With DFT-r2SCAN, we obtain for Rb7CuAu4O2 (space group Immm) an oxygen 2p occupation number per atom of 5.3 and an O 2p-band center vs. VBM (occupied states) of -2.15 eV.

With r2SCAN+U, we obtain for Rb4La3CeO8 (space group R-3m) an atomic volume of 19.6 Å^3/atom.